Calculated properties

C14H11FN2OS [P-1] | r²SCAN+rVV10 | hole eff. mass (18° from [10−1]): 8.1 m₀ | hole eff. mass (28° from [101]): 21 m₀
Rb2HfW3O12 [R-3m] | r2SCAN meta-GGA | ab-plane hole mass: 3.8 m₀ | m*h,∥c: 1.5 m₀
CsKAgSb [P2_1/m] | r²SCAN+rVV10 | hole effective mass at 13° from the a axis: 2.2 m₀ | hole eff. mass (b direction): 3.4 m₀ | hole effective mass at 13° from the c* axis: 4.9 m₀
K2CdI2F2 [I4/mmm] | r²SCAN+rVV10 | ab-plane hole mass: 1.6 m₀ | m*h,∥c: 13 m₀